Calculated properties

When monoclinic BaTeCl in C2/m, No. 12 is calculated with LDA, the directionally averaged hole effective mass (harmonic mean) is 0.812 mₑ.
We ran LDA on orthorhombic AuCs3Ge4 in Pmmn, No. 59 (remark: doubtful) and found that its directionally averaged hole effective mass (harmonic mean) is 0.399 mₑ.
When tetragonal Y2SeO6 in I-42m, No. 121 (-3% biaxial strain in the (110) plane) is calculated with PBEsol (remark: doubtful), the directionally averaged hole effective mass (harmonic mean) is 1.733 mₑ.
We ran r2SCAN+D3(BJ) on hexagonal indium selenide bromide in P6_3mc, No. 186 and found that its directionally averaged hole effective mass (harmonic mean) is 0.599 mₑ.
We ran LDA on Be2CuAlTe4 in I-42m and found that its directionally averaged hole effective mass (harmonic mean) is 0.279 mₑ.
We ran r2SCAN+D3(BJ) on monoclinic BiAlO3 in C2/m, No. 12 (-2% biaxial strain in the (001) plane) and found that its directionally averaged hole effective mass (harmonic mean) is 1.304 mₑ.
We ran PBEsol on trigonal BeCd7S6Se2 in P3m1, No. 156 (+2% biaxial strain in the (11-20) plane) and found that its directionally averaged hole effective mass (harmonic mean) is 0.359 mₑ, its strain energy per atom is 5.046 meV atom⁻¹ and its avg. in-plane stress (+ = tension) is 1.789 GPa.
When tetragonal MnCs3O4 in I-42m, No. 121 is calculated with HSE06 (remark: doubtful), the directionally averaged hole effective mass (harmonic mean) is 3.213 mₑ.
When monoclinic C6Cl3F3 in C2/c, No. 15 is calculated with LDA (remark: doubtful), the directionally averaged hole effective mass (harmonic mean) is 5.834 mₑ.
We ran LMBJ on orthorhombic lead metagermanate in Pmmn, No. 59 and found that its directionally averaged hole effective mass (harmonic mean) is 1.391 mₑ.
When CsCrSe2 in R-3m is calculated with WC, the directionally averaged hole effective mass (harmonic mean) is 1.219 mₑ, the Voigt–Reuss–Hill shear modulus is 28.49 GPa, the E_VRH is 71.57 GPa, the elastic modulus C11 is 89.26 GPa, the elastic modulus C12 is 25.22 GPa and the elastic modulus C13 is 29.85 GPa.
When Na2CdSiSeS3 in Cmc21 is calculated with PBEsol, the directionally averaged hole effective mass (harmonic mean) is 1.100 mₑ and the ΔE relative to the Cm configuration is -1.017 meV atom⁻¹.
We ran LDA on orthorhombic SbNO in I2_12_12_1, No. 24 (-4.5% uniaxial strain along [001], other dimensions held) and found that its directionally averaged hole effective mass (harmonic mean) is 1.786 mₑ, its strain energy per atom is 2.891 meV atom⁻¹ and its uniaxial stress (+ tensile, − compressive) is -1.074 GPa.
We ran rev-vdW-DF2 on Ga4Se3S in P63mc (+2.4% uniaxial strain along [1-100], other dimensions held) and found that its directionally averaged hole effective mass (harmonic mean) is 0.225 mₑ, its strain energy per atom is 3.581 meV atom⁻¹ and its uniaxial stress (+ tensile, − compressive) is 2.121 GPa.
We ran HSE06 on tetragonal carbon disulfide in P4_2/mnm, No. 136 (remark: doubtful) and found that its directionally averaged hole effective mass (harmonic mean) is 1.130 mₑ.
We ran PBEsol on tetragonal digallium pentatelluride in I4/m, No. 87 (+2% uniaxial strain along [100]) (remark: doubtful) and found that its directionally averaged hole effective mass (harmonic mean) is 0.401 mₑ.
We ran r2SCAN on rhombohedral In2YRbI6 in R3, No. 146 and found that its directionally averaged hole effective mass (harmonic mean) is 0.800 mₑ.
We ran PBEsol+D3 on high tridymite (silica) (remark: doubtful) and found that its directionally averaged hole effective mass (harmonic mean) is 1.427 mₑ.
We ran PBEsol on rhombohedral CuAg4Cl5 in R3m, No. 160 (+1.6% biaxial strain in the (0001) plane) (remark: doubtful: the gap is so narrow that the bands may be inverted) and found that its directionally averaged hole effective mass (harmonic mean) is 1.068 mₑ.
We ran r2SCAN on tetragonal Ga8P7Sb in I-42m, No. 121 (+0.8% biaxial strain in the (001) plane) and found that its directionally averaged hole effective mass (harmonic mean) is 0.207 mₑ, its strain energy per atom is 1.174 meV atom⁻¹ and its avg. in-plane stress (+ = tension) is 1.116 GPa.
We ran HSE06+D3 on orthorhombic LuSeCl in Pmmn, No. 59 (remark: doubtful) and found that its directionally averaged hole effective mass (harmonic mean) is 0.610 mₑ.
We ran AK13 on triclinic CuGe2O5 in P-1, No. 2 (remark: doubtful) and found that its directionally averaged hole effective mass (harmonic mean) is 2.664 mₑ.
We ran r2SCAN+D3(BJ) on triclinic PdO2F2 in P-1, No. 2 (+0.8% biaxial strain in the (100) plane) (remark: doubtful) and found that its directionally averaged hole effective mass (harmonic mean) is 3.439 mₑ.
When hexagonal LaSH in P-6m2, No. 187 (at 9 GPa) is calculated with PBEsol+D3(BJ), the directionally averaged hole effective mass (harmonic mean) is 0.369 mₑ.